optB88-vdW//rev-vdW-DF2 gives Al(CH3O)(CH3)2(a) → Al(CH3O)(CH3)(a) + CH3(a) at the Al-terminated Al3Ta(110) surface (remark: this method puts whole depositions too far uphill) a ΔrE for separately adsorbed species of 0.21 eV. r2SCAN+rVV10 predicts that the reaction Si-O + H2O → Si-OH + H-O of one molecule with one Si-O bond in Na2Si2O5 in the amorphous state (at one 1.57 Å bond picked for a low transition state, with the attacked Si bonded to 4 O, and the leaving O to 1 Si and 3 Na at angles of 92°, 100° and 147° to the bond, at the transition state) (remark: a learned potential made the glass; other bonds change too; the attacked bond doesn't fully break) has an imaginary vibrational frequency with the remaining glass atoms frozen of 899 1/cm, a Si–O distance for the scissile bond (attacked to departing atom) of 1.66 Å, a distance between the attacked Si and the O of the molecule of 2.02 Å, a separation between the incoming molecule's O and the transferred H of 1.25 Å and an O···H distance (leaving atom to transferred atom) of 1.20 Å. r2SCAN-D4//ωB97X-D3(BJ) predicts that the gas-phase ion-pair formation e⁻ + EtPO3H2 → CH2P(O)(OH)2⁻ + CH3⁺ + e⁻ (parent molecule: ethylphosphonic acid) (remark: not checked against measurements) has a thermochemical threshold at 0 K of 11.97 eV. r2SCAN+rVV10 gives the removal of one surface atom as SiF4(g) on Si0.5Ge0.5(100)-(2×1) with one H per dimer atom, at an adsorbed HF amount of 3.3 nm⁻² (1.23 nm² supercell) (remark: not checked against measurements; a rebuilt layer, which a real surface needn't reach; an upper bound; one random arrangement of the alloy) an energy of removal at the most favourable site found, using surface ligands where any are needed of 1.69 eV. r2SCAN meta-GGA predicts that Si on In's site at the P core of the 30° Shockley partial in InP [F-43m] (Burgers vector 1/6⟨112⟩, line along ⟨110⟩, glide plane (111), core structure: glide set, with its core atoms paired along the line, one defect per 16.7 Å of line) has a nearest-neighbor distance of Si in bulk, q = +1 of 2.31 Å and a net charge on the silicon atom from Löwdin population analysis, for the bulk defect with total charge +1 of 0.48 e. ωB97M-V//ωB97X-D3(BJ) gives gaseous Fe(CO)3(PH3) (name: tricarbonyl(phosphine)iron) (remark: a ground state's spin is unsure) a ground state multiplicity M of 3. r2SCAN+rVV10 predicts that the 180° domain wall on (100) in polar orthorhombic (Pca21) ZrO2 (with the tetragonal pattern kept and the polar layers shifted by half a cell, at +1% biaxial strain across the polar axis) has a ⟨d(Zr)⟩ in the domain interior of 2.170 Å, a mean bond distance around Zr atoms at the domain wall of 2.180 Å and an average bond distance around Zr in the transition state of domain-wall migration of 2.166 Å. r2SCAN meta-GGA gives F on O's site in anatase TiO2 [I41/amd] (charge +1) a mean Bader charge on 2 Ti atoms at 2.1 Å from the defect centre of 2.33 e, a q_Bader(Ti) for one atom 2.2 Å from the defect center of 2.32 e, a mean Bader charge on 2 O atoms at 2.5 Å from the defect centre of -1.17 e, a q_Bader(O) for one atom 2.7 Å from the defect center of -1.16 e, a mean Bader charge on 3 O atoms at 2.8 Å from the defect centre of -1.16 e and a mean Bader charge on 2 O atoms at 3.0 Å from the defect centre of -1.16 e. r2SCAN ΔSCF predicts that an O atom (of a hydroxyl; neighbours Ga at 1.94 Å (which has 4 O), Zn at 2.08 Å (4 O), Zn at 2.11 Å (4 O); H at 0.986 Å; 0.99 Å from the defect) at interstitial H (charge +1; as a hydroxyl; nearest metals Zn at 2.5 Å, Ga at 2.5 Å, Zn at 2.5 Å, Ga at 2.7 Å and Zn at 3.0 Å) in amorphous InGaZnO4 of low density (5.53 g/cm³) (remark: a learned potential made the glass; without the cell's charged background, about 0.2 eV higher per unit of positive charge) has a ΔBE(O 1s) relative to the O mean in the defect-free film of 2.53 eV. B2GP-PLYP-D3(BJ)//ωB97X-D3(BJ) predicts that the vapor-phase elimination of atomic O from IrO2(OH)2 to give IrO(OH)2 (remark: not checked against measurements) has a bond dissociation energy (BDE) at 0 K of 3.27 eV. LAK predicts that NiSrGe2 [Cmcm] (r2SCAN-relaxed structure, c < a < b) has a G/A (ballistic) across (111) of 0.589 ×10¹⁵ S/m². transition-state theory on rev-vdW-DF2//r2SCAN+rVV10 (no better than guessing on published processes) gives the initial uptake of (cyclopentadienyl)trimethoxohafnium after the inhibitor aniline (100 Pa; a full layer wherever it stays) on bare W(110) versus amorphous Si3N4 with 4.3 NH2 and 4.3 NH per nm² (at 10 Pa precursor) (remark: this method missed its lab check on sticking probabilities; first steps on ideal surfaces, not a film's selectivity; one patch of a glass that a learned potential made; the slab has a lower form; this approach missed its lab check on selectivity; uptake on W(110) is rough) a log10 of the uptake rate ratio of W(110) to Si3N4 at 150 °C of -0.2, a log10 of the uptake rate ratio of W(110) to Si3N4 at 250 °C of -0.8 and a log10 of the uptake rate ratio of W(110) to Si3N4 at 350 °C of -1.0. PBE0-D3(BJ) on r2SCAN+rVV10 geometries predicts that the reaction Si-CH3 + HCl → Si-Cl + CH4 of one molecule with one Si-CH3 bond in organosilicate glass (SiCOH) with CH3/Si = 1 (Si22C22O33H66 model) (for the bond with the lowest-lying transition state identified) (remark: barely checked against measurements; the glass is a bond-switching model; probably about 0.2 eV too low, to judge by coupled cluster on molecules) has an ETS − E(lowest state of the molecule beside the bond) of 1.59 eV. DFT-LDA gives Ru at the Σ5 (310)[001] symmetric tilt grain boundary in fcc Cu (substituting for Cu, 2.47 solute atoms per nm²) (remark: the functionals differ on the solute's moment) a magnetic moment of the Ru solute of 0.00 μ_B. DLPNO-CCSD(T)/CBS//B3LYP-D4 plus ωB97M-V/SMD solvation predicts that the aqueous oxidation of the Si-B bond of SiH2(OH)-BH3⁻ (a cluster model of boron-doped silicon) by HO2⁻ (with 3 more explicit water molecules and 1 mol dm⁻³ etchant, oxidation in more than one step, not the most favourable route found) (remark: this method missed its lab check; continuum solvation is poor at so high a charge) has an activation free energy at 25 °C (largest rise from the reactants or any earlier minimum) of 81.6 kJ mol⁻¹. r2SCAN meta-GGA predicts that an In atom (bonded to 6 O; 3.24 Å from the defect) at an O vacancy holding one H (charge -1; as H on metal; the missing O was bonded to 1 Ga and 2 Zn; nearest metals Zn at 1.6 Å, Zn at 1.9 Å, Ga at 2.0 Å, Zn at 2.9 Å and Ga at 3.3 Å) in amorphous In-Ga-Zn oxide (In:Ga:Zn = 1:1:2) (remark: such values missed their lab check, which had only other elements; a learned potential made the glass; it may ionize in a larger cell; metals trap two of the electrons, and in HSE06 such forms are almost never as stable as charge +1) has a ¹¹⁵In quadrupolar coupling constant C_Q of 191 MHz and an EFG tensor asymmetry of 0.67. r2SCAN+rVV10//rev-vdW-DF2 gives surface decomposition of PH3* to PH2* + H* on the Si termination of CoSi2(111) (remark: the same calculation in rev-vdW-DF2 missed its lab check) an activation energy from the adsorbed reactant of 0.94 eV and an energy of the activated complex relative to the reactant in the gas phase of -0.63 eV. rev-vdW-DF2 predicts that SiH(CH3)3(ads) → Si(CH3)3(ads) + H(ads) on Ir(111) at a F precoverage of 11.6 nm⁻² (supercell area of 1.03 nm²) (remark: this method missed its lab check on clean surfaces' barriers; any barrier to entering the layer is left out) has an energy of the activated complex relative to the reactant in the gas phase of -2.15 eV. DFT (PBEsol) predicts that La–Gd co-doped polar o-phase HfO2 (Pca2_1) with La on 3.12% and Gd on 3.12% of cation sites, compensated by vacancies on 1.56% of O sites (zero external stress, single Hf30LaGdO63 SQS cell, concerted ferroelectric switching via tetragonal geometry) (remark: not checked against measurements; the tetragonal structure is distorted) has an energy barrier for polarization reversal of 61.9 meV per formula unit, an energy of the switched state relative to the initial state, with the dopant sites unchanged of 28.5 meV per formula unit and a Ps = ΔP/2 along the c axis of 48.9 μC/cm2. r2SCAN-D4/SMD//B3LYP-D4 gives the aqueous cleavage of the Si-O bond of Si(OH)3-OTi(OH)3 (a cluster model of a silicate of Ti) by F⁻ (3 further explicit waters, etchant at 1 mol/L, associative path) (remark: this method missed its lab check; the metal has fewer neighbors than in many solids, so may react far more easily than its film; the metal may hold too few waters; forms with a further bridge, which can be much lower, were left out) an activation free energy at 25 °C (largest rise from the reactants or any earlier minimum) of 51.2 kJ mol⁻¹ and a log₁₀(k_TST/s⁻¹) per bond (25 °C, [etchant] = 1 M) of 3.8. RPBE//rev-vdW-DF2 predicts that surface decomposition of CH3O* to CH3* + O* on the Al termination of RuAl(100) (remark: not checked against measurements) has a ΔrE for separately adsorbed species of -0.73 eV. r2SCAN+rVV10//rev-vdW-DF2 gives CH3CN adsorbed on TiN(100) exposing both N and Ti atoms (remark: the same calculation in rev-vdW-DF2 missed its lab check) an adsorption energy (negative values indicate binding) of -0.75 eV and a formation energy taking CH4(g), NH3(g) and H2(g) as reference states of 3.08 eV. HSE06-D3//r2SCAN+rVV10 gives Si(nPr)(OMe)3 adsorbed on Si(100)-(2×1), with one H on each dimer atom (non-dissociative adsorption, θ = 0.42 nm⁻²) (remark: not checked against measurements) an E_ads (negative for stable adsorption) of -0.62 eV. r2SCAN meta-GGA gives Si at the N position in zinc-blende boron nitride a shortest Si–B bond length, q = 0 of 1.78 Å, a displacement of Si from the lattice site in charge state 0 of 0.04 Å, a shortest Si–B bond length, q = -1 of 1.78 Å and a displacement of Si from the lattice site in charge state -1 of 0.00 Å.